compound, theory, remark, result
"cubic CdS (110)/Sb2Se3 (100) interface, fit 2", r2SCAN+rVV10, -, work of separation 0.220 J/m²; d_min (film–substrate) 2.85 angstrom; interface dipole Δ 0.441 eV
ε-GaSe (0001)/TiO2 (110) [P4_2/mnm] interface, r2SCAN+rVV10 with HSE06 band edges, -, valence band offset (GaSe relative to TiO2) 2.48 eV; conduction band offset (GaSe relative to TiO2) 0.882 eV
P63/mmc NbSe2(0001) on Pnnm RuSb2(110), r2SCAN+rVV10 with HSE06 band edges, this method failed a lab check: a barrier's change between two metals on one substrate, n-type SBH -0.0876 eV; p-type SBH 0.609 eV
"ZnTe (110)/hexagonal MoTe2 (0001) interface, fit 2", r2SCAN+rVV10, -, work of separation 0.205 J/m²; d_min (film–substrate) 3.74 angstrom; interface dipole Δ -0.0292 eV
LaCuOS (001)/BaZrN2 (001) interface, r2SCAN+rVV10 with HSE06 band edges, -, valence band offset (LaCuOS relative to BaZrN2) -0.0678 eV; conduction band offset (LaCuOS relative to BaZrN2) 0.805 eV
MoP (10-10)/Cu3Ge (100) interface, r2SCAN+rVV10, -, work of separation 1.86 J/m²; d_min (film–substrate) 2.21 angstrom; contact potential across the interface 0.501 eV
Ru(0001) on BaO(001) (rock salt structure), r2SCAN+rVV10, this method failed a lab check: a work of adhesion's change between two substrates, work of separation 0.950 J/m²; W_adh (upper limit 2 × metal surface energy) 0.949 J/m²; equilibrium wetting angle θ_eq 135 deg
PtCoO2 (01-12)/NaScO2 (0001) interface, r2SCAN+rVV10 with HSE06 band edges, this method failed a lab check: a barrier's change between two metals on one substrate, n-type SBH 4.99 eV; p-type SBH 0.799 eV
InP (110)/BeTe (110) interface, r2SCAN+rVV10, -, work of separation 1.48 J/m²; d_min (film–substrate) 2.13 angstrom; interface dipole Δ -0.0329 eV
Mo0.5W0.5Te2/WSe2 vdW heterojunction, r2SCAN+rVV10 with HSE06 band edges, -, conduction band offset (Mo0.5W0.5Te2 relative to WSe2) -0.151 eV
α-FeSi2 on Si(001), r2SCAN, -, interfacial energy 1.25 J/m²
Y3GaO6 (110)/Tm2O2S (01-11) interface, r2SCAN+rVV10, -, work of separation 1.21 J/m²; d_min (film–substrate) 2.20 angstrom; interface dipole Δ -1.44 eV
P-3m1 Ag2F(10-10) on Pnma CaZrO3(010), r2SCAN+rVV10, -, d_min (film–substrate) 2.17 angstrom; interface dipole Δ 0.0480 eV
"Al (110)/Zr5Si3 (10-10) interface, fit 3", r2SCAN+rVV10, -, work of separation 3.26 J/m²; d_min (film–substrate) 2.42 angstrom; contact potential across the interface 0.526 eV
Fm-3m Au(110) on Pm-3m CsAu(110), r2SCAN+rVV10, -, d_min (film–substrate) 2.74 angstrom; interface dipole Δ 2.03 eV
Hf (0001) contact to 1L-WSe2, r2SCAN+rVV10 with HSE06 band edges, "this method failed a lab check: a barrier's change between two contacts, against spectra", n-type SBH 0.737 eV; p-type SBH 1.01 eV
TiSi2/Ga2AsP (110) Schottky junction, r2SCAN, -, interfacial energy 1.10 J/m²
P42/mnm GeO2(100) on P212121 Ag2SiO3(001), r2SCAN+rVV10 with HSE06 band edges, -, valence band offset (GeO2 relative to Ag2SiO3) -1.24 eV; conduction band offset (GeO2 relative to Ag2SiO3) 0.492 eV
I4/mcm Mo5Ge3(110) on Fm-3m HfO2(110), r2SCAN+rVV10, this method failed a lab check: work of separation, work of separation 1.83 J/m²
rhombohedral Al2O3 (0001)/Bi2Se3 (0001) interface, r2SCAN+rVV10, -, work of separation 0.397 J/m²; d_min (film–substrate) 2.73 angstrom; interface dipole Δ 0.396 eV
P-3m1 Pr2O3(0001) on Fm-3m TbN(100), r2SCAN+rVV10, -, work of separation 1.44 J/m²; d_min (film–substrate) 2.20 angstrom; interface dipole Δ 0.0291 eV
Nb (110)/YScO3 (001) interface, r2SCAN+rVV10, -, d_min (film–substrate) 2.25 angstrom; interface dipole Δ 2.54 eV
"Im-3m Li(110) on P4/mmm MnIr(110), fit 2", r2SCAN+rVV10, -, work of separation 2.65 J/m²; d_min (film–substrate) 2.56 angstrom; contact potential across the interface -1.65 eV
RbO (001)/cubic HfO2 (110) interface, r2SCAN+rVV10 with HSE06 band edges, -, valence band offset (RbO relative to HfO2) 4.06 eV; conduction band offset (RbO relative to HfO2) 2.12 eV